monoclinic (P21/c) ZrO2 with Al on 6.25% of the cation sites and V on 6.25% of the cation sites, stress-free, one quasi-random Zr28Al2V2O64 cell by r2SCAN+rVV10 → effective coordination number of Al 4.8, mean bond length of Al 1.881 Å, effective coordination number of Zr 6.4, mean bond length of Zr 2.128 Å, effective coordination number of V 4.4, mean bond length of V 1.810 Å
the gas-phase reaction [InEt]2 → 2 InEt by a collision-limit estimate on r2SCAN-D4//PBE0-D3(BJ) (remark: not checked against measurements) → log10 of an upper bound on the high-pressure rate constant in s⁻¹ (200 °C) 11.5, log10 of an upper bound on the high-pressure rate constant in s⁻¹ (300 °C) 12.6
am-InGaZnO₄, O atom (bonded to 1 In, 1 Ga and 1 Zn; 3.08 Å from the defect) at an O vacancy holding one H (charge -1; as H on metal; the missing O was bonded to 1 In and 3 Zn; nearest metals Zn at 1.7 Å, Zn at 1.9 Å, Zn at 2.6 Å, In at 3.1 Å and Ga at 3.3 Å) by DFT (r2SCAN) (remark: not checked against measurements; a learned potential made the glass; metals trap two of the electrons, and in HSE06 such forms are almost never as stable as charge +1; without the cell's charged background, about 0.2 eV higher per unit of positive charge; with the core hole its sign may differ) → initial-state O 1s binding-energy shift (relative to its element's mean in the defect-free film) -0.19 eV, initial-state O 1s binding-energy shift (relative to the same atom without the defect) 0.09 eV
O at the Rh(111)/Ti(0001) coincidence interface, solute coverage 1 atom per 1.00 nm², 16:13 coincidence cell, 13.9° rotation, Ti strained 1.6% and 1.6% by DFT (r2SCAN) (remark: not checked against measurements; an idealized interface, with no sites tried inside the Ti; a lower structure may exist; the conductor would break within itself first) → free-surface segregation energy from an interstitial site in bulk Rh (negative if bound) (solute on the Rh fracture surface) -3.22 eV
LiF(100), reaction Li* + F* + HBr(g) → LiBr* + HF(g) at a top Li atom (originally bonded to 5 F), 1.18 nm² cell by HSE06-D3(BJ)//r2SCAN+rVV10 (remark: not checked against measurements) → reaction energy of the ligand's uptake 0.06 eV
Cl-covered Cu(111) at a coverage of 9.1 Cl atoms/nm², starting from the clean surface, reaction 1/2 Cl2(g) → Cl(surface), in-plane supercell area: 0.66 nm2 by RPBE//r2SCAN+rVV10 (remark: r2SCAN+rVV10 missed its lab check) → mean reaction energy (from zero up to this coverage) -1.05 eV, mean reaction energy (from 6.1 per nm² up to this coverage) -0.16 eV
dissociation step Mo(CO)₃(a) → Mo(CO)₂(a) + CO(a) on the Si-terminated (101̄1) slab of hexagonal MoSi₂ by RPBE//rev-vdW-DF2 (remark: this method puts whole depositions too far uphill; the surface itself rearranges) → reaction energy (each species adsorbed separately) 0.74 eV
fluorinated β-Ga₂O₃(010) with 11.6 F/nm², reaction Ga(OCH3)* + F* + CH3OH(g) → Ga(OCH3)2* + HF(g) at a top Ga atom (originally bonded to 3 F and 2 O), in-plane supercell area: 1.37 nm2 by HSE06-D3(BJ)//r2SCAN+rVV10 (remark: not checked against measurements; the surface is metastable, as it has a lower form) → reaction energy of the ligand's uptake -0.11 eV
the reaction Co(CO)3(NO)* → Co(CO)3* + NO* on Si-terminated CoSi2(111) precovered with 2.7 O per nm², 1.12 nm² cell by RPBE//rev-vdW-DF2 (remark: this method puts whole depositions too far uphill; the surface itself rearranges) → reaction energy (each species adsorbed separately) -1.25 eV
amorphous Si₃N₄ with 4.3 NH₂ and 4.3 NH per 100 Å² of surface, reaction [C5H7O2]* + Hf(NMe2)4 → NMe2* + [C5H7O2]Hf(NMe2)3 (Hf(NMe2)4 = tetrakis(dimethylamido)hafnium) at a full inhibitor layer of acetylacetone (enol) (bound by Hacac + NH2* → C5H7O2* + NH3; 3.4 per nm²), supercell area 1.16 nm², p_gas = 10 Pa by transition-state theory on optB88-vdW//r2SCAN+rVV10 (remark: not checked against measurements; from a constrained structure, not a true saddle; its edge-sharing tetrahedra may be unusually reactive; one patch of a glass that a learned potential made; other bonds change too; the slab has a lower form; with estimated vibrations) → Arrhenius activation energy of the reaction from the adsorbed state (250 °C) 5.54 eV, log10 of the rate constant of the reaction from the adsorbed state in s⁻¹ (250 °C) -40.3, log10 of the reaction probability per collision (250 °C) -53.2
Si(100)-(2×1), with one Cl on each dimer atom, Mo atom (in Cl2MoO2; bonded to 2 O and 2 Cl, and to Cl of the surface) of reacted MoO2Cl2 (turned into Cl3MoO2 (with Cl from the slab, on Si)), coverage 0.85 per nm² by HSE06 ΔSCF on r2SCAN+rVV10 geometries (remark: its lab check passed, but had no case like this; its calibration, in a metal, may not carry over; other products may be lower; less sure, as electrons probably drifted into a level that the hole pulls down; functionals disagree widely; less sure for a transition metal in a compound) → core-level Mo 3d5/2 binding energy (from the vacuum level of the adsorbate-free surface, calibrated to one measured line) 237.78 eV
t-phase HfO₂ (P42/nmc) with 3.12% Ca (cation-site basis) and 1.56% compensating O vacancies (O-site basis), in-plane lattice fixed to the polar phase's (111) plane at -2% biaxial strain, most stable orientation of this phase, one Hf₃₁CaO₆₃ special quasirandom structure by r2SCAN+rVV10 (remark: the tetragonal cell is distorted, and is tetragonal only on average) → density 10.091 g/cm³, effective polar phonon frequency 228 cm-1